Relaxed structures from a DFT study of Ta on Si's site at the 90° Shockley partial in Si (Fd-3m)

They can include metastable forms and reference structures, such as a clean host or a free molecule. Learned potentials proposed many of the starting structures, and made any amorphous part.

The defect in the dipole's cell (Si575Ta, charge +1), relaxed in r2SCAN:
576
Lattice="18.8433 -18.9121 -0.0004 21.0148 18.9121 -0.0003 0 0 15.3992" pbc="T T T"
Si 16.444 -12.999 0.038
Si 23.079 -12.992 0.044
Si 18.661 -12.208 0.034
Si 25.253 -12.16 0.038
Si 11.928 -9.852 0.026
Si 7.477 -6.651 0.048
Si 9.708 -5.784 0.044
Si 30.723 3.356 0.036
Si 30.716 5.783 0.03
Si 32.944 6.657 0.039
Si 26.256 9.064 0
Si 28.496 9.862 0.029
Si 15.176 12.161 0.033
Si 21.755 12.212 0.035
Si 17.342 13.004 0.032
Si 23.97 13.001 0.045
Si 21.002 -16.151 0.095
Si 16.532 -15.36 0.074
Si 9.697 -3.368 0.066
Si 31.772 -2.864 0.122
Si 5.065 -2.746 0.105
Si 37.871 -0.398 0.139
Si 35.33 2.742 0.075
Si 8.646 2.899 0.128
Si 4.336 3.568 0.098
Si 17.234 15.358 0.079
Si 23.868 15.36 0.086
Si 19.409 16.166 0.082
Si 2.474 0.404 0.185
Si 35.571 0.374 0.153
Si 4.733 -0.391 0.257
Si 31.285 -0.577 0.402
Si 9.09 0.621 0.531
Si 11.361 0.63 1.423
Si 29.07 -0.625 1.482
Si 15.748 -0.395 1.696
Si 26.427 -3.596 1.828
Si 13.151 -3.472 1.824
Si 19.898 -3.544 1.835
Si 28.636 -2.903 1.813
Si 15.453 -2.74 1.822
Si 22.133 -2.737 1.833
Si 22.38 -0.385 1.791
Si 18.014 0.393 1.763
Si 24.619 0.42 1.767
Si 18.288 2.741 1.819
Si 24.959 2.763 1.841
Si 11.775 2.912 1.784
Si 20.522 3.549 1.835
Si 13.99 3.598 1.803
Si 14.052 5.937 1.844
Si 15.293 -9.84 1.925
Si 21.942 -9.848 1.919
Si 28.52 -9.8 1.871
Si 17.525 -9.056 1.916
Si 24.139 -9.042 1.912
Si 30.742 -6.794 1.872
Si 17.558 -6.693 1.877
Si 24.16 -6.699 1.875
Si 13.087 -5.853 1.877
Si 19.791 -5.903 1.872
Si 26.365 -5.932 1.857
Si 27.253 3.517 1.862
Si 20.633 5.908 1.87
Si 27.332 5.888 1.896
Si 29.598 6.628 1.949
Si 16.259 6.7 1.865
Si 22.864 6.702 1.882
Si 9.684 6.797 1.863
Si 16.284 9.044 1.904
Si 22.901 9.065 1.918
Si 11.904 9.804 1.871
Si 18.478 9.853 1.913
Si 25.131 9.851 1.931
Si 17.679 -16.146 2.005
Si 19.879 -15.353 2.008
Si 13.088 -13.018 1.969
Si 19.778 -12.997 1.965
Si 15.314 -12.211 1.959
Si 21.977 -12.202 1.961
Si 10.816 -9.024 1.953
Si 10.829 -6.618 1.956
Si 32.918 -5.982 1.955
Si 6.32 -5.883 1.978
Si 32.862 -3.65 2.019
Si 6.245 -3.511 2.016
Si 34.987 -2.756 2.017
Si 8.466 -2.646 2.026
Si 31.95 2.662 2.002
Si 5.435 2.77 2.033
Si 34.173 3.521 1.996
Si 7.564 3.661 2.04
Si 7.505 5.992 1.969
Si 29.613 9.035 1.952
Si 18.442 12.209 1.952
Si 25.109 12.222 1.964
Si 20.638 13.006 1.962
Si 20.526 15.362 2.003
Si 22.724 16.155 2.014
Si 1.377 -0.401 2.087
Si 38.966 0.402 2.064
Si 34.59 -0.414 2.155
Si 5.804 0.424 2.203
Si 32.307 0.318 2.29
Si 8.085 -0.309 2.389
Si 12.376 -0.302 3.42
Si 28.051 0.322 3.472
Si 25.757 -0.395 3.627
Si 14.671 0.408 3.595
Si 25.423 -2.737 3.742
Si 12.027 -2.644 3.74
Si 19.079 -0.4 3.705
Si 21.33 0.412 3.723
Si 14.997 2.752 3.722
Si 17.222 3.535 3.746
Si 10.772 3.758 3.735
Si 18.637 -9.842 3.846
Si 25.224 -9.826 3.841
Si 27.421 -9.053 3.797
Si 14.171 -9.046 3.846
Si 20.852 -9.049 3.839
Si 14.2 -6.665 3.807
Si 20.885 -6.691 3.801
Si 27.425 -6.733 3.783
Si 29.643 -6.053 3.782
Si 16.455 -5.901 3.797
Si 23.099 -5.887 3.795
Si 29.654 -3.749 3.754
Si 16.554 -3.538 3.755
Si 23.203 -3.531 3.76
Si 18.817 -2.751 3.759
Si 28.4 2.667 3.756
Si 21.606 2.762 3.762
Si 23.864 3.557 3.772
Si 17.327 5.889 3.783
Si 23.97 5.919 3.807
Si 10.778 6.063 3.776
Si 12.997 6.739 3.776
Si 19.54 6.698 3.798
Si 26.222 6.691 3.824
Si 13.003 9.059 3.798
Si 19.574 9.056 3.832
Si 15.2 9.832 3.832
Si 21.788 9.852 3.845
Si 20.998 -16.151 3.941
Si 16.551 -15.348 3.926
Si 16.453 -12.988 3.889
Si 23.078 -12.992 3.892
Si 18.669 -12.202 3.885
Si 25.252 -12.16 3.887
Si 11.932 -9.845 3.877
Si 7.477 -6.652 3.897
Si 9.708 -5.784 3.894
Si 9.696 -3.368 3.915
Si 35.353 2.762 3.934
Si 30.728 3.391 3.897
Si 4.333 3.567 3.946
Si 30.72 5.804 3.887
Si 32.951 6.668 3.891
Si 26.256 9.069 3.856
Si 28.498 9.86 3.878
Si 15.173 12.167 3.873
Si 21.757 12.213 3.88
Si 17.345 13 3.883
Si 23.97 13.001 3.893
Si 17.244 15.352 3.931
Si 23.868 15.361 3.932
Si 19.418 16.164 3.939
Si 31.782 -2.888 3.955
Si 5.064 -2.745 3.95
Si 37.931 -0.394 4.016
Si 2.465 0.403 4.018
Si 8.645 2.899 3.977
Si 4.727 -0.39 4.096
Si 35.669 0.404 4.056
Si 31.336 -0.608 4.309
Si 9.088 0.62 4.381
Si 29.099 -0.615 5.308
Si 11.358 0.629 5.274
Si 15.745 -0.394 5.548
Si 22.437 -0.386 5.632
Si 18.007 0.396 5.62
Si 24.709 0.408 5.587
Si 11.774 2.911 5.635
Si 28.52 -9.797 5.72
Si 30.741 -6.784 5.716
Si 17.563 -6.689 5.728
Si 24.167 -6.692 5.723
Si 13.087 -5.851 5.728
Si 19.797 -5.899 5.723
Si 26.373 -5.922 5.702
Si 26.441 -3.584 5.669
Si 13.15 -3.471 5.674
Si 19.908 -3.54 5.687
Si 28.654 -2.891 5.653
Si 15.451 -2.74 5.672
Si 22.146 -2.733 5.683
Si 18.286 2.744 5.672
Si 24.98 2.756 5.685
Si 27.277 3.491 5.689
Si 13.988 3.598 5.656
Si 20.521 3.552 5.688
Si 14.051 5.938 5.697
Si 20.631 5.911 5.721
Si 27.343 5.872 5.739
Si 16.261 6.694 5.711
Si 22.862 6.704 5.734
Si 9.684 6.798 5.713
Si 16.288 9.034 5.744
Si 11.903 9.811 5.72
Si 13.095 -13.009 5.821
Si 19.785 -12.991 5.816
Si 15.322 -12.205 5.81
Si 21.983 -12.197 5.811
Si 15.297 -9.834 5.776
Si 21.947 -9.843 5.769
Si 17.529 -9.052 5.767
Si 10.817 -9.021 5.804
Si 24.144 -9.036 5.761
Si 10.829 -6.616 5.807
Si 32.922 -5.986 5.803
Si 6.319 -5.881 5.827
Si 7.505 5.993 5.819
Si 29.602 6.635 5.804
Si 29.613 9.04 5.805
Si 22.899 9.068 5.769
Si 18.481 9.849 5.761
Si 25.13 9.853 5.784
Si 18.45 12.203 5.798
Si 25.107 12.224 5.816
Si 20.645 13.002 5.811
Si 17.693 -16.139 5.859
Si 19.89 -15.347 5.86
Si 32.867 -3.653 5.862
Si 6.243 -3.509 5.864
Si 34.995 -2.759 5.866
Si 8.464 -2.645 5.876
Si 1.412 -0.398 5.942
Si 39.022 0.414 5.925
Si 31.966 2.674 5.851
Si 5.432 2.77 5.882
Si 34.188 3.532 5.851
Si 7.562 3.661 5.889
Si 20.539 15.358 5.853
Si 22.734 16.155 5.865
Si 34.63 -0.414 6.019
Si 5.794 0.422 6.05
Si 8.078 -0.308 6.237
Si 32.352 0.337 6.151
Si 12.372 -0.303 7.27
Si 28.116 0.35 7.315
Si 14.666 0.407 7.445
Si 19.098 -0.399 7.548
Si 25.809 -0.394 7.49
Si 27.425 -9.045 7.647
Si 27.431 -6.723 7.631
Si 29.65 -6.042 7.633
Si 16.456 -5.899 7.647
Si 23.109 -5.882 7.645
Si 29.67 -3.733 7.597
Si 16.556 -3.536 7.603
Si 23.218 -3.526 7.611
Si 18.819 -2.749 7.606
Si 25.446 -2.733 7.589
Si 12.025 -2.644 7.59
Si 21.361 0.409 7.56
Si 14.996 2.75 7.571
Si 28.425 2.689 7.609
Si 21.614 2.761 7.608
Si 17.219 3.539 7.598
Si 23.875 3.549 7.615
Si 10.77 3.759 7.585
Si 17.324 5.895 7.636
Si 10.777 6.065 7.626
Si 12.994 6.747 7.628
Si 19.538 6.699 7.649
Si 16.459 -12.984 7.741
Si 23.082 -12.989 7.743
Si 18.674 -12.198 7.736
Si 25.255 -12.155 7.738
Si 11.934 -9.841 7.728
Si 18.642 -9.838 7.697
Si 25.228 -9.821 7.69
Si 14.173 -9.043 7.696
Si 20.858 -9.045 7.69
Si 14.201 -6.663 7.657
Si 20.892 -6.687 7.652
Si 7.475 -6.648 7.747
Si 9.707 -5.783 7.743
Si 30.729 5.808 7.739
Si 23.973 5.913 7.653
Si 26.228 6.676 7.668
Si 32.958 6.673 7.743
Si 12.999 9.07 7.65
Si 19.574 9.057 7.684
Si 26.258 9.06 7.703
Si 15.208 9.812 7.672
Si 21.787 9.853 7.697
Si 28.495 9.867 7.727
Si 15.193 12.138 7.7
Si 21.756 12.213 7.734
Si 17.356 12.993 7.728
Si 23.97 13.003 7.745
Si 21.003 -16.149 7.795
Si 16.56 -15.344 7.779
Si 9.695 -3.367 7.765
Si 31.803 -2.886 7.806
Si 5.066 -2.744 7.803
Si 35.365 2.763 7.786
Si 8.643 2.9 7.827
Si 30.753 3.392 7.756
Si 4.337 3.57 7.798
Si 17.259 15.344 7.773
Si 23.87 15.363 7.786
Si 19.431 16.162 7.785
Si 37.968 -0.391 7.856
Si 2.474 0.405 7.882
Si 35.723 0.41 7.899
Si 4.732 -0.389 7.954
Si 31.46 -0.591 8.201
Si 9.084 0.621 8.23
Si 11.355 0.629 9.123
Si 29.156 -0.613 9.183
Si 15.746 -0.394 9.393
Si 24.726 0.406 9.437
Si 26.445 -3.574 9.53
Si 13.15 -3.471 9.523
Si 19.908 -3.539 9.534
Si 28.668 -2.881 9.509
Si 15.451 -2.739 9.521
Si 22.147 -2.733 9.529
Si 22.447 -0.387 9.48
Si 18.01 0.395 9.459
Si 18.287 2.744 9.518
Si 24.984 2.755 9.536
Si 11.773 2.911 9.484
Si 27.282 3.483 9.543
Si 13.988 3.596 9.503
Si 20.523 3.552 9.533
Si 14.052 5.935 9.543
Si 15.296 -9.836 9.626
Si 21.951 -9.839 9.62
Si 28.522 -9.793 9.57
Si 17.529 -9.052 9.616
Si 24.15 -9.03 9.612
Si 30.745 -6.765 9.57
Si 17.563 -6.689 9.576
Si 24.175 -6.685 9.576
Si 32.951 -6.043 9.632
Si 13.087 -5.851 9.577
Si 19.797 -5.898 9.571
Si 26.386 -5.914 9.555
Si 20.632 5.91 9.569
Si 27.345 5.869 9.592
Si 29.598 6.646 9.646
Si 16.259 6.7 9.566
Si 22.864 6.703 9.58
Si 9.685 6.801 9.563
Si 16.285 9.043 9.603
Si 22.9 9.066 9.617
Si 11.899 9.823 9.578
Si 18.481 9.85 9.613
Si 25.131 9.852 9.63
Si 17.692 -16.141 9.714
Si 19.89 -15.347 9.713
Si 13.096 -13.014 9.671
Si 19.786 -12.991 9.668
Si 15.322 -12.207 9.661
Si 21.985 -12.194 9.663
Si 10.817 -9.019 9.654
Si 10.829 -6.615 9.657
Si 6.319 -5.882 9.678
Si 32.915 -3.731 9.658
Si 6.244 -3.509 9.716
Si 35.019 -2.768 9.709
Si 8.465 -2.645 9.727
Si 31.979 2.641 9.706
Si 5.435 2.772 9.734
Si 34.19 3.523 9.703
Si 7.564 3.663 9.74
Si 7.507 5.996 9.669
Si 29.61 9.047 9.65
Si 18.447 12.203 9.653
Si 25.107 12.223 9.664
Si 20.642 13.004 9.664
Si 20.536 15.359 9.708
Si 22.731 16.156 9.719
Si 1.405 -0.397 9.803
Si 34.702 -0.417 9.845
Si 39.009 0.41 9.794
Si 5.8 0.425 9.905
Si 8.081 -0.308 10.09
Si 32.46 0.303 10.076
Si 12.374 -0.302 11.118
Si 28.097 0.318 11.242
Si 14.669 0.407 11.292
Si 12.026 -2.644 11.44
Si 19.087 -0.399 11.389
Si 25.79 -0.415 11.357
Si 21.344 0.411 11.395
Si 14.997 2.75 11.42
Si 17.22 3.538 11.445
Si 10.771 3.759 11.435
Si 18.637 -9.843 11.546
Si 25.24 -9.804 11.541
Si 14.171 -9.046 11.546
Si 20.853 -9.049 11.539
Si 27.444 -9.021 11.498
Si 14.2 -6.665 11.507
Si 20.886 -6.69 11.501
Si 27.458 -6.687 11.486
Si 29.684 -5.981 11.494
Si 16.455 -5.901 11.496
Si 23.103 -5.887 11.495
Si 29.71 -3.632 11.481
Si 16.554 -3.538 11.451
Si 23.203 -3.531 11.461
Si 18.817 -2.75 11.453
Si 25.431 -2.749 11.45
Ta 30.605 -0.827 11.531
Si 28.426 2.679 11.469
Si 21.611 2.762 11.454
Si 23.871 3.554 11.46
Si 17.325 5.894 11.485
Si 23.972 5.916 11.501
Si 10.778 6.064 11.475
Si 12.998 6.739 11.473
Si 19.539 6.699 11.498
Si 26.225 6.684 11.515
Si 13.004 9.06 11.494
Si 19.573 9.057 11.535
Si 15.203 9.826 11.536
Si 21.787 9.852 11.546
Si 21.006 -16.146 11.646
Si 16.549 -15.353 11.632
Si 16.452 -12.993 11.592
Si 23.087 -12.982 11.593
Si 18.668 -12.203 11.587
Si 25.262 -12.144 11.588
Si 11.933 -9.844 11.577
Si 7.476 -6.65 11.598
Si 9.707 -5.783 11.594
Si 9.695 -3.367 11.615
Si 31.971 -2.911 11.608
Si 35.354 2.743 11.641
Si 30.742 3.415 11.584
Si 4.34 3.575 11.648
Si 30.718 5.821 11.575
Si 32.952 6.67 11.589
Si 26.257 9.065 11.55
Si 28.496 9.864 11.579
Si 15.181 12.159 11.582
Si 21.756 12.212 11.584
Si 17.351 12.994 11.585
Si 23.97 13.001 11.594
Si 17.248 15.343 11.635
Si 23.87 15.361 11.637
Si 19.421 16.161 11.641
Si 5.066 -2.745 11.654
Si 37.945 -0.395 11.731
Si 2.475 0.407 11.736
Si 8.645 2.899 11.677
Si 4.733 -0.389 11.806
Si 35.683 0.384 11.787
Si 9.088 0.62 12.081
Si 11.359 0.629 12.973
Si 15.746 -0.394 13.242
Si 22.412 -0.387 13.315
Si 18.01 0.395 13.307
Si 24.673 0.414 13.28
Si 11.775 2.911 13.334
Si 28.521 -9.796 13.42
Si 30.743 -6.783 13.422
Si 17.557 -6.696 13.426
Si 24.166 -6.693 13.425
Si 13.087 -5.852 13.427
Si 19.791 -5.904 13.42
Si 26.376 -5.926 13.41
Si 26.435 -3.591 13.38
Si 13.15 -3.471 13.372
Si 19.899 -3.544 13.383
Si 28.65 -2.873 13.416
Si 15.451 -2.74 13.37
Si 22.136 -2.736 13.38
Si 28.952 -0.547 13.361
Si 18.287 2.744 13.367
Si 24.971 2.759 13.382
Si 27.267 3.494 13.394
Si 13.99 3.596 13.353
Si 20.522 3.551 13.382
Si 14.053 5.935 13.394
Si 20.631 5.91 13.419
Si 27.34 5.875 13.434
Si 16.26 6.698 13.415
Si 22.863 6.704 13.43
Si 9.685 6.799 13.411
Si 11.902 9.81 13.412
Si 13.069 -13.046 13.518
Si 19.783 -12.994 13.517
Si 15.301 -12.227 13.508
Si 21.982 -12.197 13.512
Si 15.286 -9.85 13.475
Si 21.947 -9.844 13.468
Si 17.52 -9.062 13.466
Si 10.816 -9.022 13.503
Si 24.144 -9.036 13.462
Si 10.829 -6.617 13.506
Si 32.922 -5.996 13.513
Si 6.319 -5.882 13.528
Si 31.903 2.59 13.512
Si 34.137 3.48 13.541
Si 7.506 5.994 13.518
Si 29.599 6.634 13.5
Si 16.286 9.041 13.455
Si 29.611 9.039 13.504
Si 22.899 9.067 13.467
Si 18.48 9.851 13.465
Si 25.13 9.852 13.479
Si 18.445 12.204 13.506
Si 25.107 12.223 13.514
Si 20.642 13.002 13.515
Si 17.689 -16.144 13.563
Si 19.887 -15.349 13.562
Si 32.87 -3.669 13.61
Si 6.244 -3.51 13.566
Si 34.985 -2.745 13.554
Si 8.466 -2.645 13.577
Si 34.438 -0.43 13.638
Si 32.006 0.167 13.555
Si 39.008 0.408 13.647
Si 5.435 2.771 13.584
Si 7.565 3.662 13.589
Si 20.533 15.357 13.558
Si 22.729 16.154 13.568
Si 1.404 -0.399 13.655
Si 5.8 0.424 13.755
Si 8.082 -0.308 13.94
Si 12.377 -0.303 14.968
Si 14.672 0.406 15.143
Si 19.084 -0.401 15.24
Si 25.645 -0.398 15.227
Si 27.869 0.39 15.187
Si 27.421 -9.054 15.348
Si 27.425 -6.735 15.338
Si 29.644 -6.067 15.339
Si 16.453 -5.903 15.345
Si 23.095 -5.892 15.345
Si 29.663 -3.766 15.332
Si 16.553 -3.539 15.302
Si 23.194 -3.538 15.31
Si 18.815 -2.752 15.304
Si 25.415 -2.75 15.3
Si 12.027 -2.644 15.29
Si 21.339 0.411 15.25
Si 14.998 2.75 15.27
Si 28.369 2.704 15.336
Si 21.607 2.762 15.305
Si 17.221 3.537 15.296
Si 23.866 3.554 15.313
Si 10.772 3.759 15.284
Si 17.326 5.893 15.336
Si 10.779 6.065 15.324
Si 12.997 6.743 15.321
Si 19.54 6.698 15.348
Si 13.001 9.064 15.342
Si 18.633 -9.847 15.395
Si 25.224 -9.826 15.391
Si 14.167 -9.051 15.395
Si 20.849 -9.053 15.388
Si 14.198 -6.668 15.356
Si 20.88 -6.695 15.35
Si 23.971 5.916 15.351
Si 26.224 6.683 15.365
Si 19.574 9.056 15.385
Si 15.201 9.828 15.383
Si 21.787 9.852 15.397
